DFT (PBEsol) run on Ni3CoPt4Mn (Imm2), under biaxial strain of +3% in the (001) plane finished: cell length a = 3.773 Å, unit cell dimension b = 8.211 Å, c-axis length = 7.769 Å, density ρ = 14.77 g/cm³, mean nearest-neighbour (NN) spacing = 2.546 Å, distance from nickel to the closest atom in its first coordination shell = 2.437 Å
DFT (PBEsol) run on TiPdGe (P-6m2) finished: formation enthalpy = -0.7 eV atom⁻¹